Simulation summary

| crystal | space group | system | theory | remark | result |
|---|---|---|---|---|---|
| o-hafnium(IV) oxide | Pca21, No. 29 | complex formed by a native O interstitial and a native O interstitial, charge +1, spin 1/2, about C1 symmetry, nucleus: O with 1 O at 1.32 Å and 3 Hf at 2.15 to 2.80 Å, part of the defect, 1.32 Å from the atom with the most spin | HSE06 | this charge is never the stable one; the electron may be partly the host's own | a_iso(¹⁷O) -30.5 MHz; A_dip(¹⁷O) (A∥ = A_iso + 2A_dip) -59.0 MHz; ¹⁷O CQ -15.0 MHz; η_EFG 0.53; net spin within the atom's Voronoi cell 0.319 electrons; l = 0 projected spin population in the atom's PAW sphere 0.005 electrons |
| alpha-aluminum(III) oxide | R-3c, No. 167 | complex formed by a Ga-on-Al substitution and a Mg-on-Al substitution, charge +2, spin 3/2, about C1 symmetry, nucleus: O with 4 Al at 1.87 to 2.02 Å, 4.47 Å from the atom with the most spin | HSE06 | - | a_iso(¹⁷O) -6.41 MHz; A_dip(¹⁷O) (A∥ = A_iso + 2A_dip) -7.43 MHz; ¹⁷O CQ -0.98 MHz; η_EFG 0.82; net spin within the atom's Voronoi cell 0.126 electrons; l = 0 projected spin population in the atom's PAW sphere 0.003 electrons |
| β-gallium sesquioxide | - | complex formed by a Li-on-Ga substitution and an interstitial Li atom, charge 0, spin 1/2, on the Ga site with 4 O at a mean 1.84 Å, about C1 symmetry, nucleus: O with 2 Ga at 1.88 to 2.00 Å and 1 Li at 1.90 Å, with the most spin | PBEsol on HSE06 geometries | a lower, rearranged state exists | a_iso(¹⁷O) -34.2 MHz; A_dip(¹⁷O) (A∥ = A_iso + 2A_dip) -87.0 MHz; ¹⁷O CQ -7.18 MHz; net spin within the atom's Voronoi cell 0.572 electrons |
| hafnium zirconate (HfZrO4) | Pc, No. 7 | Co-on-Hf substitution, polar orthorhombic phase, Hf and Zr in alternate (001) planes, charge -3, spin 1, about C1 symmetry, nucleus: O with 2 Zr at 2.09 to 2.14 Å and 1 Hf at 2.16 Å, 2.42 Å from the atom with the most spin | r2SCAN on HSE06 geometries | in a test radical the isotropic part was over 25% off the all-electron value | a_iso(¹⁷O) -9.63 MHz; A_dip(¹⁷O) (A∥ = A_iso + 2A_dip) -1.47 MHz |
| monoclinic zirconium(IV) oxide | - | complex formed by a Ti-on-Zr substitution and a native O interstitial, charge -1, spin 1/2, about C1 symmetry, nucleus: O with 1 O at 2.04 Å and 3 Zr at 2.09 to 2.22 Å, 2.04 Å from the atom with the most spin | DD-PBE0 on HSE06 geometries | this charge is never the stable one | a_iso(¹⁷O) -49.0 MHz; A_dip(¹⁷O) (A∥ = A_iso + 2A_dip) -65.7 MHz; ¹⁷O CQ -4.38 MHz; net spin within the atom's Voronoi cell 0.393 electrons |